DFT results

A Ta(Y) center (site 2 of 2) in h-yttrium indium oxide (1 out of 6) was studied in r2SCAN (remark: doubtful), where its net spin moment of the cell equals 0.252 μB and its largest spin moment on one atom equals 0.023 μB.